Formula, Space group, Functional, Volume per atom [Å³ per atom]
AlSc4N5, R-3m, DFT-PBEsol, 10.6